[LC-ωPBE] ScTl2InCl6 (scandium thallium indium chloride) in No. 146: calculated Eg (direct) = 8.577 eV
[HSE06] AgZnAsO4 in No. 82: calculated Eg (direct) = 3.407 eV
[PBEsol] Mg2Cd2SeTe3 in No. 38: V/N = 32.0 Å^3/atom
[PBEsol] BaSrPBr in No. 160: incompressibility = 30 GPa
[PBEsol] LiGaSTe in No. 9: enthalpy of formation = -0.80 eV atom⁻¹
[r2SCAN] ordered Sn0.3Ge0.1Si0.6 in No. 160: a = 4.102 angstrom, c = 50.49 angstrom, ρ_calc = 4.044 g/cc, ⟨dNN⟩ = 2.453 angstrom, d_min(Ge–first shell) = 2.382 angstrom, longest Ge–neighbour distance in the first coordination sphere = 2.568 angstrom
[HSE06] Ga3B4P7 in I-4m2, -3% biaxial strain in the (100) plane, other dimensions held: calculated E_gap = 0.56 eV
[PBEsol] ScAl2N3 (scandium aluminum nitride) in No. 44: average electron effective mass = 0.49 m₀
[PBEsol] ordered AlP0.6As0.4 in No. 44: enthalpy of formation = -0.51 eV atom⁻¹
[WC] HfZr2SiC4 in No. 156, +1.5% isotropic strain within the (11-20) plane: calculated Eg (direct) = 0.905 eV
[PET-MAD-S 1.6 (machine-learned potential)] Ag2CdGeS2TeSe in No. 1: V/N = 25.7 Å^3/atom
[MACE-MPA-0 (machine-learned potential)] intermetallic ZnLaSn in No. 129: enthalpy of formation = -0.60 eV atom⁻¹
[PBEsol] RbIrS2 (rubidium iridium sulfide) in No. 164, with the lattice vectors of KIrS2: lowest zone-center optical phonon frequency (negative if imaginary) = 81.40 cm-1, mean clamped-ion dielectric constant = 8.959, mean long-wavelength refractive index = 2.993
[PET-MAD-S 1.6 (machine-learned potential)] ordered Sn0.0625Ge0.75Si0.1875 in No. 156: C44 = 32.50 GPa, Poisson's ratio (Hill) = 0.253, Vickers hardness (empirical model) = 5.780 GPa, polycrystalline longitudinal sound velocity = 4.896 km s⁻¹, speed of sound (shear waves, polycrystal) = 2.814 km s⁻¹, elastic-constant Debye temperature TD = 326.9 K
[PBEsol] dinickel silicide in No. 225: average DOS within approximately ±0.2 eV of the Fermi level = 0.680 states/eV per atom, Fermi velocity averaged over the Fermi surface = 4.362 10⁵ m/s
[PET-OMat-S (machine-learned potential)] intermetallic Mg6LaSc in No. 123: incompressibility = 37 GPa